PBEsol+DMFT at 600 K with a fixed double counting, paramagnetic run on Fe3Ga3Ge4 (space group Im-3m), double counting: fixed, bands: pbesol, kelvin: 600 finished: computed paramagnetic-phase band gap from dynamical mean-field theory = 0.0 eV, maximum single-axis long-lived local moment of the paramagnetic phase from DMFT = 0.52 Bohr magnetons, largest single-axis instantaneous local moment from dynamical mean-field theory = 1.78 Bohr magnetons
r2SCAN meta-GGA run on SnCr (space group #146), (11-23) slab finished: γ_surf = 0.72 J m⁻²
HSE06 hybrid DFT run on Si2Te3 (space group #15) finished: computed band gap = 1.76 eV; vs lab value: Si2Te3 (P-31c): band gap = 2.2 eV
r²SCAN+rVV10 run on chalcopyrite AlAgTe2 finished: formation enthalpy = -0.40 eV/atom
r²SCAN+rVV10 run on Ta3Te5 (space group #11) finished: crystallographic density D_x = 9.34 g cm⁻³, formation energy ΔE_cp relative to the most competing phases = 29 meV per atom, atomization energy per atom = 5.08 eV/atom, total density of states (TDOS) at E_F = 0.38 per eV per atom
r2SCAN meta-GGA run on PtCo2W (space group #225) finished: spin-spiral stabilization energy relative to the most stable collinear configuration = 0.0 meV per magnetic atom, magnitude of the spin-spiral wave vector q = 0 ° per nm, angle away from parallel or antiparallel alignment for the spiral's nearest rotating spins = 0.00 deg, relative reduction in the energy cost of a spin twist due to competing magnetic couplings = 10 %
HSE06 hybrid DFT run on CaCO3 (space group #20) finished: computed minimum direct band gap = 7.83 eV
r2SCAN meta-GGA run on HfInAg3O5 (space group #157) finished: atomic volume = 14.9 Å3/atom
r2SCAN meta-GGA run on Cu2Nb (space group #139) finished: atomic volume = 13.7 Å3/atom
r2SCAN meta-GGA run on AlIn4N5 (space group #119) finished: formation enthalpy = -0.12 eV/atom
r²SCAN+rVV10 run on VNbS3 (space group #2) finished: crystallographic density D_x = 4.51 g cm⁻³, formation energy ΔE_cp relative to the most competing phases = 104 meV per atom, atomization energy per atom = 5.46 eV/atom, total density of states (TDOS) at E_F = 0.37 per eV per atom
DFT (PBEsol) run on CaCoN (space group P42/mmc) finished: computed band gap = 0.00 eV
r2SCAN meta-GGA run on TmTe (space group #194) finished: formation enthalpy = -1.42 eV/atom
r2SCAN meta-GGA run on alpha-quartz GeO2 finished: shear elastic modulus = 27 GPa, modulus of elasticity = 67 GPa; vs lab value: GeO2 (amorphous, glass): Young's modulus = 43.3 GPa; GeO2 (rutile, P42/mnm): shear modulus = 150.9 GPa (293 K, Hill average of single-crystal elastic constants, ultrasonic pulse)
r²SCAN+U run on MnO(OH)·H2O (space group #1) (remark: the magnetic order is undecided) finished: total magnetic moment per atom = 0.19 μB per atom
r²SCAN+rVV10 run on WLaO5 (space group #14) finished: computed band gap = 3.24 eV
G0W0@r²SCAN run on AlN (space group #136) finished: computed smallest direct gap from G0W0 with spin-orbit coupling = 6.00 eV, computed E_g,dir − E_g (G0W0+SOC) = 0.00 eV
r2SCAN meta-GGA run on GaMn3Zr2 (space group #166) finished: total magnetic moment per atom = 0.00 μB per atom
HSE06 hybrid DFT run on Mn6Cs2GeS5 (space group #42) finished: site magnetic moment (max.) = 4.21 Bohr magnetons, net magnetization = 0.00 T, ferromagnetic stabilization energy relative to the lowest competing magnetic order = -287 meV per magnetic atom
PBEsol+DMFT at 600 K with a fixed double counting run on Mn2NbTi (space group #225), double counting: fixed, bands: pbesol, kelvin: 600 finished: proportion of states on the magnetic ions at the poorer edge of the DMFT band gap, defined as 0 if the gap is absent or set by a broad band = 0.00 %
r²SCAN+U run on CoCuRbO2 (space group #13) finished: formation enthalpy = -1.12 eV/atom
r2SCAN meta-GGA run on orthorhombic Mn2B (space group #70), (115) slab finished: γ_surf = 2.79 J m⁻²
r2SCAN meta-GGA run on Mg5O3 (space group #164) finished: formation enthalpy = -2.20 eV/atom
r²SCAN+U run on CrO5P (space group #62) finished: bulk modulus B = 40 GPa